Computed values

Crystal & Space group & System & Theory & Remark & Result \\
\hline
monoclinic ZrO2 & P21/c & Cl on O's site next to interstitial O, charge -2, spin 1/2, on the O site with 3 Zr at a mean 2.09 Å, about C1 symmetry, nucleus: Zr with 7 O at 2.05 to 2.21 Å, 3.38 Å from the atom with the most spin & HSE06 & - & atomic spin population (Voronoi partitioning) 0.020 electrons; s-projected spin magnetization within the atom's PAW sphere 0.003 electrons; d-orbital spin population in the atom's PAW sphere 0.015 electrons \\
ZrSiO4 & I41/amd & Al on Si's site next to interstitial H, charge -1, spin 1/2, about C1 symmetry, nucleus: O with 1 Si at 1.60 Å and 2 Zr at 2.19 to 2.20 Å, 2.19 Å from the atom with the most spin & r2SCAN on HSE06 geometries & this charge is never the stable one & atomic spin population (Voronoi partitioning) 0.038 electrons \\
3C-SiC & F-43m, No. 216 & Fe_Si, 3C polytype, charge +2, spin 1, about Td symmetry, nucleus: Si with 4 C at 1.88 to 1.89 Å, 5.34 Å from the atom with the most spin, mean of 12 alike & HSE06 & may be spin-contaminated & atomic spin population (Voronoi partitioning) 0.001 electrons; spin-up minus spin-down p occupation in the atom's PAW sphere 0.001 electrons \\
o-HfO2 & Pca21, No. 29 & Mg_Hf–F_O complex, charge 0, spin 1/2, on the O site with 3 Hf at a mean 2.10 Å, about C1 symmetry, nucleus: F with 2 Hf at 2.10 to 2.22 Å and 1 Mg at 2.33 Å, part of the defect, 3.06 Å from the atom with the most spin & r2SCAN on HSE06 geometries & this charge is never the stable one; the electron may be partly the host's own & atomic spin population (Voronoi partitioning) 0.000 electrons \\
GaAs & - & Co_Ga, charge -1, spin 3/2, about Td symmetry, nucleus: Co with 4 As at 2.42 Å, part of the defect and with the most spin & HSE06 & - & atomic spin population (Voronoi partitioning) 2.583 electrons; s-projected spin magnetization within the atom's PAW sphere 0.017 electrons; spin-up minus spin-down p occupation in the atom's PAW sphere 0.064 electrons; d-orbital spin population in the atom's PAW sphere 2.394 electrons \\
bixbyite Y2O3 & - & F_O–F_O complex, charge -1, spin 1/2, about C1 symmetry, nucleus: F with 4 Y at 2.33 to 2.42 Å, 1 F at 2.49 Å and 4 O at 2.58 to 2.65 Å, part of the defect, 4.5 Å from the atom with the most spin & r2SCAN on HSE06 geometries & - & atomic spin population (Voronoi partitioning) 0.000 electrons \\
HfZrO4 & Pc, No. 7 & Si_Hf–Si_Hf complex, polar orthorhombic phase, Hf and Zr in alternate (001) planes, charge -1, spin 1/2, about C1 symmetry, nucleus: Si with 4 O at 1.66 to 1.70 Å, part of the defect, 3.55 Å from the atom with the most spin & PBEsol on HSE06 geometries & this charge is never the stable one & atomic spin population (Voronoi partitioning) 0.001 electrons \\
diamond cubic Si & Fd-3m & Al on Si's site next to Te on Si's site, charge 0, spin 1/2, about C3v symmetry, nucleus: Te with 3 Si at 2.62 Å and 1 Al at 2.69 Å, part of the defect, 2.62 Å from the atom with the most spin & HSE06 & the cell is far too small for this state & atomic spin population (Voronoi partitioning) 0.026 electrons; s-projected spin magnetization within the atom's PAW sphere 0.031 electrons; spin-up minus spin-down p occupation in the atom's PAW sphere -0.009 electrons; d-orbital spin population in the atom's PAW sphere 0.003 electrons \\
anatase (TiO2) & - & Sc_Ti, charge 0, spin 1/2, about C2v symmetry, nucleus: Sc with 6 O at 2.03 to 2.24 Å, part of the defect, 2.24 Å from the atom with the most spin & DD-PBE0 on HSE06 geometries & a lower, rearranged state exists & atomic spin population (Voronoi partitioning) -0.004 electrons \\
corundum (Al2O3) & - & Si_Al–Hf_Al complex, charge -1, spin 1/2, about C3 symmetry, nucleus: Si with 3 O at 1.87 Å, part of the defect and with the most spin & HSE06 & this charge is never the stable one & atomic spin population (Voronoi partitioning) 0.484 electrons; s-projected spin magnetization within the atom's PAW sphere 0.095 electrons; spin-up minus spin-down p occupation in the atom's PAW sphere 0.159 electrons; d-orbital spin population in the atom's PAW sphere 0.014 electrons \\
zinc-blende SiGe & - & Ir_Si, an ordered alloy, charge 0, spin 1/2, about C3v symmetry, nucleus: Si with 4 Ge at 2.40 Å, 6.9 Å from the atom with the most spin, mean of 3 alike & PBEsol on HSE06 geometries & - & atomic spin population (Voronoi partitioning) 0.003 electrons \\
GaP & - & W_Ga, charge +1, spin 1, about Td symmetry, nucleus: Ga with 4 P at 2.35 to 2.40 Å, 3.89 Å from the atom with the most spin, mean of 12 alike & PBEsol on HSE06 geometries & - & atomic spin population (Voronoi partitioning) 0.026 electrons \\
InP & - & v_P–Mg_In complex, charge +1, spin 1/2, about C3v symmetry, nucleus: P with 4 In at 2.55 to 2.56 Å, 6.31 Å from the atom with the most spin, mean of 6 alike & PBEsol on HSE06 geometries & this charge is never the stable one & atomic spin population (Voronoi partitioning) 0.005 electrons \\
Ge & - & N_Ge–In_Ge complex, at the measured lattice, charge -1, spin 1/2, about C3v symmetry, nucleus: Ge with 4 Ge at 2.44 to 2.50 Å, 2.5 Å from the atom with the most spin, mean of 6 alike & DD-PBE0 on HSE06 geometries & the cell is far too small for this state; sensitive to the k-mesh & atomic spin population (Voronoi partitioning) 0.019 electrons \\
HfSiO4 & I41/amd, No. 141 & Mn_Hf, charge +1, spin 2, about Cs symmetry, nucleus: O with 1 Si at 1.64 Å, 1 Mn at 1.89 Å and 1 Hf at 2.19 Å, 1.89 Å from the atom with the most spin, mean of 2 alike & r2SCAN on HSE06 geometries & the ground state is unsure & atomic spin population (Voronoi partitioning) -0.023 electrons \\
alpha-quartz SiO2 & P3221 & Hf on Si's site next to P on Si's site, charge 0, spin 1/2, about C1 symmetry, nucleus: Hf with 5 O at 1.91 to 2.82 Å, part of the defect, 3.17 Å from the atom with the most spin & HSE06 & this charge is never the stable one & atomic spin population (Voronoi partitioning) 0.002 electrons; d-orbital spin population in the atom's PAW sphere 0.001 electrons \\